GeHf2O6 [No. 21] (-2% biaxial strain parallel to (100)) was studied in DFT-PBE, where its strain energy per atom equals 4.402 meV/atom and its mean biaxial stress (tension positive) equals -1.482 GPa.

A two-dimensional structure of WMoS4 (in-plane uniaxial ε = +1.5%, ⊥ shortest lattice translation) was studied in Stillinger-Weber (force field), where its strain energy per atom equals 2.148 meV/atom and its uniaxial stress as force per unit width (positive for tension) equals 1.615 N/m.